Computed values

Task: estimate the MS0 result for BaPtZn2Ga (space group I4mm).
Answer: volume 21 Å³/atom

Q: What does PBEsol give for barium copper oxide (Ba2CuO3) (space group Immm, no. 71) (+1% uniaxial strain along [001])?
A: The volume is 17 Å³/atom.